Mo2Pt3Ag3 (Amm2) by MVS → electronic DOS in a window of about ±0.2 eV centered on the Fermi energy 1.078 states/eV per atom
MgSnSe2 (R-3m), P = 2 GPa by LDA (remark: doubtful: the gap is so narrow that the bands may be crossed or inverted) → computed band gap E_g 0.03 eV
PtPd (P63/mmc), on the lattice of PtAu by PBEsol → electronic DOS in a window of about ±0.2 eV centered on the Fermi energy 2.056 states/eV per atom, Fermi velocity averaged over the Fermi surface 2.767 10⁵ m/s, Drude plasma energy ħω_p averaged over directions 5.913 eV, intraband plasma energy for polarisation parallel to the basal plane 6.657 eV, ω_p ∥ c 4.032 eV, ρ_0λ averaged over transport directions 5.012 10⁻¹⁶ Ω m²
TiTaSi3C5 (P3m1) by r2SCAN → volumetric mass density 5.300 g cm⁻³, average nearest-neighbor distance ⟨d_NN⟩ 1.928 Å, unit-cell edge length a 3.183 Å, c lattice constant 13.33 Å, mean Ta-site bond distance (CN = 4) 2.056 Å
Ti3N2 (R-3m), using the Hf3N2 cell parameters by HISS → electronic DOS in a window of about ±0.2 eV centered on the Fermi energy 0.253 states/eV per atom
Pt2MgGa (P4/mmm) by PET-OMAD-S (machine-learned potential) → bulk modulus K 148 GPa
Pt3GeSe4Te4 (Cm) by rVV10 → transverse elastic wave velocity in the polycrystal 1.762 km s⁻¹, Debye temperature (elastic) 200.7 K
WMoRh2 (Pmmm) by r2SCAN → unit-cell edge length a 2.733 Å, lattice constant b 3.899 Å, c lattice constant 5.465 Å, volumetric mass density 13.85 g cm⁻³, average nearest-neighbor distance ⟨d_NN⟩ 2.732 Å